Calculated properties

formula	symmetry	case	functional	remark	result
tetragonal CrPd₁₄Te	No. 123	neutral Pd monovacancy (V_Pd) (site 4 of 5), 32-atom supercell	HSE06	doubtful	net magnetic moment of the simulation cell (spin only) 3.623 μ_B
orthorhombic In₂Ga₂P₃As	No. 38	Ti-for-In substitution (Ti_In), 1 in every 8 substituted	rVV10	-	net magnetic moment of the simulation cell (spin only) 0.983 μ_B; largest atomic spin magnetic moment 0.722 μ_B
Ba2InSbO6	Fm-3m	Hg substituting for In, 1 in 4	PBEsol	doubtful	net magnetic moment of the simulation cell (spin only) 0.407 μ_B; largest atomic spin magnetic moment 0.056 μ_B
anorpiment (arsenic trisulfide)	-	Pb-for-As substitution (Pb_As) (site 1 of 4), 1 in every 16 substituted	LDA	doubtful	net magnetic moment of the simulation cell (spin only) 0.019 μ_B; largest atomic spin magnetic moment 0.003 μ_B
trigonal Na₂LiRhH₆	No. 164	Ca-for-Na substitution (Ca_Na), 1 in every 6 substituted	HSE06	doubtful	net magnetic moment of the simulation cell (spin only) 0.250 μ_B; largest atomic spin magnetic moment 0.022 μ_B
orthorhombic Cs₅Nb₂S₄Cl₉	No. 71	Zr-for-Nb substitution (Zr_Nb), 1 in every 4 substituted	PBEsol	-	net magnetic moment of the simulation cell (spin only) 1 μ_B; largest atomic spin magnetic moment 0.468 μ_B
Zn3V2O8	Cmce	W substituting for Zn (site 2 of 2), 1 in 6	PBEsol	-	net magnetic moment of the simulation cell (spin only) 1.994 μ_B; largest atomic spin magnetic moment 0.581 μ_B
tetragonal lanthanum vanadate	No. 141	Ce-for-vanadium substitution (Ce_V), 1 in every 6 substituted	HSE06	doubtful	net magnetic moment of the simulation cell (spin only) 0.500 μ_B; largest atomic spin magnetic moment 0.099 μ_B
hexagonal lithium peroxide	-	Zn-for-Li substitution (Zn_Li) (site 1 of 2), 1 in every 36 substituted	EV93	-	net magnetic moment of the simulation cell (spin only) 0.997 μ_B; largest atomic spin magnetic moment 0.067 μ_B
orthorhombic Y₃RuO₇	No. 20	Co-for-Ru substitution (Co_Ru), 1 in every 4 substituted	PBEsol	not the ground state; doubtful: the moment doesn't fit the electron count, so bands are partly filled on this k-mesh	net magnetic moment of the simulation cell (spin only) 9.108 μ_B; largest atomic spin magnetic moment 1.471 μ_B
orthorhombic NbBr₂I₂	No. 71	Se-for-Br substitution (Se_Br), 1 in every 12 substituted	TASK	-	net magnetic moment of the simulation cell (spin only) 0.998 μ_B; largest atomic spin magnetic moment 0.705 μ_B
monoclinic SrZrGe₂O₇	No. 5	Ga-for-Ge substitution (Ga_Ge), 1 in every 6 substituted	PBEsol	-	net magnetic moment of the simulation cell (spin only) 1 μ_B; largest atomic spin magnetic moment 0.349 μ_B
scheelite scandium vanadate	-	Re-for-vanadium substitution (Re_V), 1 in every 8 substituted	TASK	-	net magnetic moment of the simulation cell (spin only) 1.996 μ_B; largest atomic spin magnetic moment 1.560 μ_B
w-boron nitride	-	Pt-for-B substitution (Pt_B), 1 in every 24 substituted	LMBJ	-	net magnetic moment of the simulation cell (spin only) 1 μ_B; largest atomic spin magnetic moment 0.455 μ_B
tetragonal Y₂ScAlN₄	No. 82	neutral Al monovacancy (V_Al), 40-atom supercell	PBEsol	doubtful: the moment doesn't fit the electron count, so bands are partly filled on this k-mesh	net magnetic moment of the simulation cell (spin only) 2.848 μ_B; largest atomic spin magnetic moment 0.263 μ_B
CaGe2O5	Pbam	Au substituting for Ge (6-fold site), 1 in 8	LDA	doubtful: the moment doesn't fit the electron count, so bands are partly filled on this k-mesh	net magnetic moment of the simulation cell (spin only) 0.584 μ_B; largest atomic spin magnetic moment 0.211 μ_B
GaAl4N2P3	I-4m2	Zn substituting for Al (site 1 of 2), 1 in 20	PBEsol	doubtful	net magnetic moment of the simulation cell (spin only) 0.359 μ_B; largest atomic spin magnetic moment 0.034 μ_B
monoclinic NaTlS₃	No. 8	As-for-S substitution (As_S) (next to 2 S), 1 in every 18 substituted	LDA	-	net magnetic moment of the simulation cell (spin only) 1 μ_B; largest atomic spin magnetic moment 0.503 μ_B
orthorhombic Cs₂AuAs	No. 63	neutral As monovacancy (V_As), 32-atom supercell	r2SCAN+D3(BJ)-ATM	doubtful: the moment doesn't fit the electron count, so bands are partly filled on this k-mesh	net magnetic moment of the simulation cell (spin only) 0.695 μ_B; largest atomic spin magnetic moment 0.032 μ_B
monoclinic KYGeS₄	No. 4	P-for-S substitution (P_S) (site 3 of 4), 1 in every 16 substituted	r2SCAN	-	net magnetic moment of the simulation cell (spin only) 1 μ_B; largest atomic spin magnetic moment 0.364 μ_B
triclinic ordered Sn₀.₀₆₂₅Ge₀.₁₈₇₅Si₀.₇₅	No. 1	neutral Si monovacancy (V_Si) (site 2 of 12), 48-atom supercell	LDA	doubtful	net magnetic moment of the simulation cell (spin only) 0.000 μ_B
Ruddlesden–Popper Sr₃Ti₂O₇	-	Sb-for-Ti substitution (Sb_Ti), 1 in every 8 substituted	PBEsol	doubtful: the moment doesn't fit the electron count, so bands are partly filled on this k-mesh	net magnetic moment of the simulation cell (spin only) 0.555 μ_B; largest atomic spin magnetic moment 0.089 μ_B
rhombohedral In₆GaP₃As₄	No. 160	Ge-for-In substitution (Ge_In) (site 3 of 6), 5.56% Ge doping	PBEsol	doubtful	net magnetic moment of the simulation cell (spin only) 0.360 μ_B; largest atomic spin magnetic moment 0.048 μ_B
hexagonal BaMo₆Te₆	No. 174	Sb-for-Mo substitution (Sb_Mo) (site 1 of 2), 1 in every 12 substituted	r2SCAN+D3(BJ)	-	net magnetic moment of the simulation cell (spin only) 0.993 μ_B; largest atomic spin magnetic moment 0.165 μ_B